Simulation summary

| compound | space group | case | method | remark | result |
|---|---|---|---|---|---|
| La8PtAg2 | C2/m | - | DFT-r2SCAN | - | electric field gradient V_zz at Pt 5.37 ×10²¹ V/m²; EFG asymmetry (Pt) 0.91 |
| tetragonal NbP(001)/cubic ZnS(100) interface | - | - | r2SCAN+rVV10 | this method failed a lab check: work of separation | ideal work of separation (W_sep) 0.55 J m-2 |
| Cr2NiRh6 | Fmmm, orthorhombic | - | DFT-r2SCAN | - | Curie temperature 523 K; MFA critical temperature T_c 582 K; Θ_CW 582 K; bandwidth of spin-wave excitations 213 meV |
| TaMnSi | Pnma, orthorhombic | - | r2SCAN + SOC | - | magnetic anisotropy energy density 0.24 MJ/m³; magneto-crystalline anisotropy energy E_MCA 0.063 meV per magnetic atom; magnetic anisotropy field H_K 1.1 T; magnetic hardness parameter κ 0.95; upper limit of the energy product 67 kJ/m³ |
| Sc5Au2In4 | Pbam, orthorhombic | - | DFT-r2SCAN | - | electric field gradient V_zz at Au 15.2 ×10²¹ V/m²; EFG asymmetry (Au) 0.21; magnitude of the Au quadrupole coupling constant 200 MHz; highest pure quadrupole resonance frequency of gold 101 MHz |
| rock-salt PbTe | Fm-3m | Te on Pb's site | DFT-HSE06 | further charges may be stable | E(+2/+1) - E_VBM 0.50 eV; E_CBM - E(+2/+1) 0.65 eV; E(+1/0) - E_VBM 0.52 eV; E_CBM - E(+1/0) 0.63 eV; E(0/-2) - E_VBM 0.55 eV; E_CBM - E(0/-2) 0.60 eV |
| vertical PbBi2Te4/GaTe heterostructure of monolayers | - | - | r2SCAN+rVV10 | - | interface dipole Δ 0.09 eV |
| BaCa2LaNi | P4/mmm, tetragonal | - | DFT-r2SCAN | - | electronic DOS at the Fermi energy 0.73 per eV per atom |
| monoclinic ZrO2 | P2_1/c, monoclinic | Gd(Zr), under the most favorable growth conditions for the defect | r2SCAN with HSE06 band edges | - | ΔH_f (E_F = E_VBM + E_g/2) 0.20 eV |
| Cs2CeHgCl6 | Pmmn, orthorhombic | - | r2SCAN+rVV10 | - | magnitude of the Hg quadrupole coupling constant 41.8 MHz; highest pure quadrupole resonance frequency of mercury 23.4 MHz |
| ζ-Fe2N-type W2C(111)/tetragonal NbAs(001) interface | - | - | r2SCAN+rVV10 | the work of separation and contact potential missed their lab checks | ideal work of separation (W_sep) 2.93 J m-2; Φ(W2C) − Φ(NbAs) -0.23 eV |
| LiRuTeO6 | P4_2nm, tetragonal | - | r2SCAN + SOC | - | Ru orbital moment for magnetization along the c axis -0.017 μ_B; Ru orbital magnetic moment (spin quantization axis along a) -0.018 μ_B |
| BaInGeF | P4/nmm, tetragonal | - | HSE06 + SOC | - | intrinsic Seebeck coefficient along the a axis at 300 K -3 μV/K |
| Bi(01-12)–ML BiOI interface | - | - | r2SCAN+rVV10 | - | interface distance d 3.599 Å |
| Al2CrS4 | I-4, tetragonal | - | DFT-r2SCAN | - | square root of the per-axis mean-square displacement (MSD) of Al at 298 K 0.103 Å; square root of the per-axis mean-square displacement (MSD) of Cr at 298 K 0.128 Å; square root of the per-axis mean-square displacement (MSD) of S at 298 K 0.110 Å |
| Nb3O7F | Cm, monoclinic | - | DFT-r2SCAN | - | square root of the per-axis mean-square displacement (MSD) of Nb at 0 K 0.031 Å; square root of the per-axis mean-square displacement (MSD) of O at 0 K 0.058 Å; square root of the per-axis mean-square displacement (MSD) of F at 0 K 0.062 Å |